Compound & System & Functional & Remark & Quadrupole coupling C_Q of ¹⁷O [MHz] \\
\hline
InGaZnO$_{4}$ (amorphous) & O atom (bonded to 3 In and 1 Ga; 3.05 Å from the defect) at an O vacancy holding one H (charge +1; as H on metal; the missing O was bonded to 1 In, 1 Ga and 1 Zn; nearest metals Ga at 2.0 Å, In at 2.3 Å, Zn at 2.5 Å, Ga at 2.8 Å and Ga at 3.2 Å) & LAK on r²SCAN geometries & such values missed their lab check; a learned potential made the glass & 1.35 \\